First-principles data

DFT-r2SCAN run on ZrTa2Si in Cmcm finished: electrons per atom (filled shells, Zr 4d) = 3.1, band centre from the Fermi level (filled shells, Zr 4d) = -1.72 eV, electrons per atom (filled shells, Ta 5d) = 4.0, band centre from the Fermi level (filled shells, Ta 5d) = -1.92 eV, electrons per atom (filled shells, Si 3p) = 3.0, band centre from the Fermi level (filled shells, Si 3p) = -3.37 eV
r2SCAN+rVV10 run on Ti2TeS3 in Pm finished: electrons per atom (filled shells, S 3p) = 4.6, band centre from the Fermi level (filled shells, S 3p) = -3.58 eV
DFT-r2SCAN run on NiPt2Au in R-3m finished: electrons per atom (filled shells, Ni 3d) = 8.6, band centre from the Fermi level (filled shells, Ni 3d) = -2.54 eV, electrons per atom (filled shells, Pt 5d) = 9.0, band centre from the Fermi level (filled shells, Pt 5d) = -3.40 eV, electrons per atom (filled shells, Au 5d) = 9.7, band centre from the Fermi level (filled shells, Au 5d) = -4.48 eV
r2SCAN+U run on Pb2CeCrO6 in P21/c finished: electrons per atom (filled shells, Pb 6s) = 1.8, band centre from the valence band top (filled shells, Pb 6s) = -6.21 eV, electrons per atom (filled shells, Pb 6p) = 0.9, band centre from the valence band top (filled shells, Pb 6p) = -3.35 eV, electrons per atom (filled shells, Ce 5d) = 1.5, band centre from the valence band top (filled shells, Ce 5d) = -4.04 eV